Crystal & Space group & System & Functional & Remark & Result \\
\hline
BCa3Ir2 & C2/c & (100) surface plane, slab thickness = 9.0 Å & r2SCAN+SOC & - & work function Φ 3.07 eV \\
zinc metagermanate & Pnma & Mo substitutional on Ge (Mo_Ge), 1/8 substitution & r2SCAN+D3(BJ)-ATM & - & energy of substitution -0.06 eV \\
MoSe6TaW & Cm & ultrathin sheet, 1 monolayer & r2SCAN+D3(BJ) & - & mean nearest-neighbour distance 2.540 Å; separation of the outermost nuclei along the surface normal 3.342 Å; cell length a 3.365 Å; unit-cell edge length b 17.50 Å \\
AuCaZn2 & Cmcm & (010) surface plane, slab thickness = 9.9 Å & r2SCAN+SOC & - & work function Φ 2.79 eV \\
ordered Ta0.375Nb0.625P & P1 & Si substitutional on P (Si_P) (site 1 of 5), 1/16 substitution & GGA-PBEsol & - & theoretical occupied-unoccupied gap 0.000 eV \\
orthorhombic SnTi3 & - & (010) surface plane, slab thickness = 5.2 Å & MACE-MPA-0 (machine-learned potential) & - & γ_surf 1.40 J/m2 \\
Al3As2P & I-4m2 & neutral P self-interstitial (P_i), cell size N_atoms = 30 & GGA-PBEsol & - & theoretical widest band gap in the vicinity of the Fermi level 0.750 eV; theoretical occupied-unoccupied gap 0.000 eV \\
Mn5Si3 & P63/mcm & Ga substitutional on Si (Ga_Si), 1/12 substitution & GGA-PBEsol & doubtful & mean density of states in a window of roughly ±0.4 eV centred on EF 1.056 states/eV per atom; spin polarisation near the Fermi level 1.68 %; net μ_spin per cell 6.155 μ_B; largest local magnetic moment (spin contribution) 2.597 μ_B \\
Se2SnZn & Pmmn & neutral Se vacancy (V_Se) (4-fold site), cell size N_atoms = 32 & HSE & - & theoretical widest band gap in the vicinity of the Fermi level 0.390 eV; theoretical occupied-unoccupied gap 0.390 eV \\
InGa7Te4S4 & P3m1 & I substituting for Te (site 2 of 4), 1 in 12 & rVV10 & - & energy of substitution 0.16 eV \\
B2GeMnO6 & R-3 & Cd substitutional on B (Cd_B), 1/8 substitution & r²SCAN & - & cell length a 4.685 Å; unit-cell parameter c 14.77 Å; ⟨dNN⟩ (dopant site, 3-fold coordination) 2.064 Å; relative change in volume per atom 2.168 % \\
ordered GeS0.5Se0.5 & Pmc21 & ultrathin sheet, 4 monolayers & rev-vdW-DF2 & - & mean nearest-neighbour distance 2.488 Å; separation of the outermost nuclei along the surface normal 18.79 Å; mean spacing of neighbouring layers 5.388 Å \\
Al3CoSc3Sn2 & P31m & - & BEEF-vdW & - & mean density of states in a window of roughly ±0.4 eV centred on EF 0.472 states/eV per atom \\
LaAuZn2Ge & I4mm & Ni substituting for Au, 1 in 5 & PET-OMat-S (machine-learned potential) & - & energy of substitution 0.57 eV \\
LiNOTi & Pmmn & neutral Li vacancy (V_Li), 32-atom host supercell, chemical potentials taken from the elemental phases & GGA-PBEsol & - & formation enthalpy 3.79 eV \\
GeS2Se4Sn2 & P3m1 & - & rVV10 & - & theoretical occupied-unoccupied gap 0.000 eV \\
AuPdTi4 & P4/mmm & - & HSE & - & theoretical band gap Eg 0.00 eV \\
CuKTe & P-6m2 & (11-20) surface plane, slab thickness = 6.6 Å & DFT-LDA & doubtful: it includes the strain energy of another functional's geometry & γ_surf 0.44 J/m2 \\
AsCa2Cu2P & P-6m2 & - & HSE & - & mean density of states in a window of roughly ±0.4 eV centred on EF 0.058 states/eV per atom \\
Ba2La2O12W2Zn & R-3 & neutral W self-interstitial (W_i), cell size N_atoms = 38 & AM05 & doubtful: the moment doesn't fit the electron count, so bands are partly filled on this k-mesh & net μ_spin per cell 1.838 μ_B; largest local magnetic moment (spin contribution) 1.333 μ_B \\
potassium hexafluororhodate(IV) & P-3m1 & - & GGA-PBEsol & - & mean density of states in a window of roughly ±0.4 eV centred on EF 0.558 states/eV per atom; spin polarisation near the Fermi level -59.76 %; largest local magnetic moment (spin contribution) 0.525 μ_B \\
AuCa2Pt & P4/mmm & (110) surface plane, slab thickness = 5.0 Å & GGA-PBEsol & doubtful & mean density of states in a window of roughly ±0.2 eV centred on EF 0.392 states/eV per atom \\
CsAgCdTe2 & I-4m2 & - & GGA-PBEsol & - & elastic stiffness coefficient c13 15.33 GPa; elastic stiffness coefficient c33 32.39 GPa; elastic stiffness coefficient c44 2.56 GPa; polycrystalline Poisson's ratio ν (Hill average) 0.372; isotropic aggregate VP 2.301 km s⁻¹; isotropic aggregate VS 1.040 km s⁻¹ \\
BiSb3Sc5Te & Cmcm & - & PET-OMat-S (machine-learned potential) & - & Voigt–Reuss–Hill shear modulus 31.29 GPa; Young's modulus E in the Hill approximation 80.35 GPa; highest zone-center phonon frequency of the computed cell 204.4 cm-1; ΔE_mix vs. I4/mmm Sc5Bi4Te and I4/mmm Sc5Sb4Te 1.834 meV per atom; polycrystalline Poisson's ratio ν (Hill average) 0.284; isotropic aggregate VP 4.181 km s⁻¹ \\